Simulation summary

[rSCAN] HfSiC2 (space group P3m1) (remark: doubtful: it includes the strain energy of another functional's geometry): energy of formation = -0.2 eV per atom
[LDA] Ir7Ge2Si2 (space group P3m1): energy of formation = -0.1 eV per atom